Simulation summary

Q: What does DFT (r2SCAN) give for LiMo$_2$B$_6$ [P6/mmm]?
A: The magnetic moment per atom is 0.0 μB per atom.

Task: estimate the r2SCAN+rVV10 result for RbTlTe$_3$ [C2/c].
Answer: magnetic moment per atom 0.0 μB per atom

Task: estimate the DFT (r2SCAN) result for LaYRu$_4$ [F-43m] (remark: the magnetic order is undecided).
Answer: magnetic moment per atom 0.1 μB per atom

Q: What does DFT (r2SCAN) give for CaTlGa [P-6m2]?
A: The magnetic moment per atom is 0.0 μB per atom.